Calculated properties

copper at the coincidence-lattice interface of aluminum (111) with the titanium-terminated (111) face of TiN (most stable site, one solute atom per 0.90 nm², matched at 13:12 surface cells, rotated by 16.1°, TiN strained by -1.7% and -1.7%) was studied in r2SCAN (remark: an idealized interface, with no sites tried inside the TiN), where its shortest Cu-Al distance from the solute equals 2.59 Å, its magnetic moment of the Cu solute (Hirshfeld) equals 0.00 μ_B and its site volume of the Cu solute from Voronoi tessellation equals 15.0 Å^3.
Within r2SCAN, Cu-doped Σ11 (113)[1-10] symmetric tilt grain boundary in fcc Al (most stable site, one solute atom per 0.93 nm²) is found to have a shortest Cu-Al distance from the solute of 2.62 Å and a site volume of the Cu solute from Voronoi tessellation of 15.3 Å^3.
Cu substituting for Ru at the Σ3 (112)[1-10] symmetric tilt grain boundary in CsCl-type RuAl (most stable site, one solute atom per 0.87 nm²) was studied in r2SCAN (remark: the host has moments that may be an artifact), where its shortest Cu-Al distance from the solute equals 2.56 Å, its shortest Cu-Ru distance from the solute equals 2.61 Å, its Bader charge of the Cu solute equals -0.61 e and its site volume of the Cu solute from Voronoi tessellation equals 13.8 Å^3.
copper atom replacing iridium at the Σ3 [1-10](112) symmetric tilt grain boundary in IrAl of CsCl type (most stable site, one solute atom per 0.88 nm²) was studied in r2SCAN, where its shortest Cu-Al distance from the solute equals 2.48 Å, its shortest Cu-Ir distance from the solute equals 2.67 Å, its Bader charge of the Cu solute equals -0.60 e and its site volume of the Cu solute from Voronoi tessellation equals 13.6 Å^3.